With r2SCAN, we obtain for Zr substituting for Te (6-fold site) in Te4O9 (R-3) (1 in 8) a total spin moment per cell of 2 μB and a largest local magnetic moment (spin contribution) of 0.157 μB.
With PBEsol, we obtain for substitutional silicon on the arsenic site (site 2 of 3) in Al₄PAs₃ (P3m1, No. 156) (1 out of 12) (remark: doubtful: the moment doesn't fit the electron count, so bands are partly filled on this k-mesh) a total spin moment per cell of 0.555 μB and a largest local magnetic moment (spin contribution) of 0.112 μB.